Computed values

| Formula | System | Theory | Remark | Result |
|---|---|---|---|---|
| tetragonal polymorph of ZrO2 (P42/nmc) with titanium replacing 6.25% of the host cations | in-plane cell vectors of the polar phase's (111) plane scaled by -3% biaxial strain, own orientation of lowest energy, one special quasi-random Zr30Ti2O64 cell | DFT-PBEsol | not checked against measurements; the tetragonal cell is distorted, and is tetragonal only on average | direction-averaged optical permittivity 5.46 |
| subsurface C migration toward the (10-10) surface of Ru | C_sub → C_ads at 1.4 atoms nm⁻², minimum-energy sites, subsurface site taken within the first 2.15 Å | BEEF-vdW + harmonic transition-state theory on rescaled rev-vdW-DF2 geometries and vibrations | a lower route may have been missed | log₁₀[k(200 °C)/s⁻¹] 11.1; log₁₀[k(300 °C)/s⁻¹] 11.4; log₁₀[k(400 °C)/s⁻¹] 11.6 |
| L12 scandium trialuminide | Zr_Al | DFT-PBEsol | not checked against measurements | hydrostatic strain-induced shift in formation energy at ΔV/V = -1.5% 112 meV; hydrostatic strain-induced shift in formation energy at ΔV/V = +1.5% -108 meV; ΔEf at -2% biaxial strain in the (001) plane, lowest-energy defect orientation 149 meV; ΔEf at +2% biaxial strain in the (001) plane, lowest-energy defect orientation -277 meV; strain-induced shift in formation energy for the lowest-energy defect orientation, uniaxial stress along [100], -1% strain 30 meV; strain-induced shift in formation energy for the lowest-energy defect orientation, uniaxial stress along [100], +1% strain -77 meV |
| N on Si's site with added H near the interface of pseudomorphic Si0.75Ge0.25 on Si(001) | 3.7 Å from interface 1 on the Si side | DFT-HSE06 | one site in one model; not checked against measurements | energy required to remove the H atom to a free neutral atom at fixed defect charge 0 2.93 eV; H binding energy Eb (free-atom reference, EF at the Si0.75Ge0.25 VBM, positive = bound) 2.76 eV; binding energy with respect to free atomic hydrogen for a mid-gap Fermi level in Si0.75Ge0.25 (positive means favourable) 2.93 eV; H binding energy relative to the gas-phase atom (positive when bound, electron chemical potential at the Si0.75Ge0.25 CBM) 2.64 eV |
| the gas-phase reaction Hf(OMe)3(OtBu) → Hf(OMe)3 + OtBu | - | a collision-limit estimate on PBE0-D3(BJ) | not checked against measurements | upper bound on log10(k∞/s⁻¹) at 200 °C -31.2; upper bound on log10(k∞/s⁻¹) at 300 °C -22.0; upper bound on log10(k∞/s⁻¹) at 400 °C -15.5 |
| pristine TiN(100) | reaction [C2H3O2]* + HfCl4 → Cl* + [C2H3O2]HfCl3* at a full inhibitor layer of acetic acid (bound by AcOH → C2H3O2* + ½ H2; 5.6 per nm²), A = 1.78 nm² per cell | r²SCAN+rVV10 | not checked against measurements; in the adsorbed product the ligand only bridges to the surface; other bonds change too | final-state energy with products adsorbed, relative to reactants at infinite separation -1.02 eV |
| (CH3)3CNH2* → CH3C(CH2)(CH3)NH2* + H* on Mo(110) precovered with 3.6 PF3/nm² | in-plane cell area 1.12 nm² | harmonic transition-state theory on RPBE//rev-vdW-DF2 | may be too fast, as any rise to the separated fragments isn't counted | log10 k_fwd (s⁻¹) at 200 °C 5.4; log10 k_fwd (s⁻¹) at 300 °C 6.7; log10 k_fwd (s⁻¹) at 400 °C 7.6 |
| Si(nPr)Cl3 adsorbed on hydroxylated monoclinic HfO2(-111), with 2.3 terminal OH and 2.3 bridging OH per nm² | molecular adsorption, coverage 0.76 nm⁻² | RPBE-D3//r²SCAN+rVV10 | not checked against measurements; at best metastable, as a reacted form is lower in r2SCAN+rVV10 | electronic adsorption energy ΔE_ads, exothermic negative -0.97 eV |